non-crystalline Fe68B21Co11 was studied in r2SCAN (remark: a learned potential made the glass), where its Young's modulus equals 168.556 GPa.
Within r2SCAN, non-crystalline Fe47Co30B23 (remark: a learned potential made the glass) is found to have a Young's modulus of 164.003 GPa.
Within r2SCAN, non-crystalline Fe74B13Co7Nb6 (remark: a learned potential made the glass) is found to have a Young's modulus of 150.158 GPa.
non-crystalline Fe78B14Hf8 was studied in r2SCAN (remark: a learned potential made the glass; the density missed its lab check), where its Young's modulus equals 132.290 GPa, its mean coordination by solid-angle shells equals 12.205 and its mean bond length by solid-angle shells equals 2.549 Å.
non-crystalline Co45Fe29B26 was studied in r2SCAN (remark: a learned potential made the glass), where its Young's modulus equals 175.084 GPa.
non-crystalline Zr45Si29Ti20Mo6 was studied in r2SCAN (remark: a learned potential made the glass; the density missed its lab check), where its Young's modulus equals 116.949 GPa, its mean coordination by solid-angle shells equals 11.927 and its mean bond length by solid-angle shells equals 2.991 Å.
Within r2SCAN, amorphous W79N21 (remark: a learned potential made the glass) is found to have a Young's modulus of 218.854 GPa.
non-crystalline W78Al22 was studied in r2SCAN (remark: a learned potential made the glass), where its Young's modulus equals 194.876 GPa.
non-crystalline Co35Fe27B24Si14 was studied in r2SCAN (remark: a learned potential made the glass), where its Young's modulus equals 182.940 GPa.
amorphous Ni60Nb31Mo9 was studied in r2SCAN (remark: a learned potential made the glass; the density missed its lab check), where its Young's modulus equals 130.491 GPa, its mean coordination by solid-angle shells equals 12.137 and its mean bond length by solid-angle shells equals 2.66 Å.
non-crystalline Fe45B30Co25 was studied in r2SCAN (remark: a learned potential made the glass; the density missed its lab check), where its Young's modulus equals 176.280 GPa, its mean coordination by solid-angle shells equals 11.815 and its mean bond length by solid-angle shells equals 2.387 Å.
glassy Cu68Ti24N8 was studied in r2SCAN (remark: a learned potential made the glass; the density missed its lab check), where its Young's modulus equals 94.926 GPa, its mean coordination by solid-angle shells equals 11.507 and its mean bond length by solid-angle shells equals 2.596 Å.
Within r2SCAN, non-crystalline Zr65Ni19Ir9W7 (remark: a learned potential made the glass) is found to have a Young's modulus of 66.793 GPa.
non-crystalline Fe39Co31B30 was studied in r2SCAN (remark: a learned potential made the glass), where its Young's modulus equals 181.973 GPa.
Within r2SCAN, non-crystalline Zr50Ni24B19Ir7 (remark: a learned potential made the glass; the density missed its lab check) is found to have a Young's modulus of 93.131 GPa, a mean coordination by solid-angle shells of 11.563 and a mean bond length by solid-angle shells of 2.822 Å.
amorphous Zr60Si40 was studied in r2SCAN (remark: a learned potential made the glass), where its Young's modulus equals 122.217 GPa.
non-crystalline Zr0.7Y0.3 was studied in r2SCAN (remark: a learned potential made the glass), where its Young's modulus equals 48.573 GPa.
Fe9ZnGe2 in No. 139 was studied in r2SCAN, where its Young's modulus equals 114 GPa and its universal anisotropy index equals 7.8.
amorphous Zr31Cu27Mo26N16 was studied in r2SCAN (remark: a learned potential made the glass; the density missed its lab check), where its Young's modulus equals 106.941 GPa, its mean coordination by solid-angle shells equals 11.043 and its mean bond length by solid-angle shells equals 2.79 Å.
Within r2SCAN, non-crystalline Ni61Cu16Ca13Ti10 (remark: a learned potential made the glass; the density missed its lab check) is found to have a Young's modulus of 80.055 GPa, a mean coordination by solid-angle shells of 11.730 and a mean bond length by solid-angle shells of 2.649 Å.
amorphous Fe72B19Ta9 was studied in r2SCAN (remark: a learned potential made the glass; the density missed its lab check), where its Young's modulus equals 155.213 GPa, its mean coordination by solid-angle shells equals 12.160 and its mean bond length by solid-angle shells equals 2.512 Å.
non-crystalline W58Ta37Y5 was studied in r2SCAN (remark: a learned potential made the glass; the density missed its lab check), where its Young's modulus equals 135.815 GPa, its mean coordination by solid-angle shells equals 12.713 and its mean bond length by solid-angle shells equals 2.986 Å.
non-crystalline Zr64Ti17Al12W7 was studied in r2SCAN (remark: a learned potential made the glass), where its Young's modulus equals 69.273 GPa.
non-crystalline Zr45Cu36P19 was studied in r2SCAN (remark: a learned potential made the glass; the density missed its lab check), where its Young's modulus equals 93.433 GPa, its mean coordination by solid-angle shells equals 11.477 and its mean bond length by solid-angle shells equals 2.868 Å.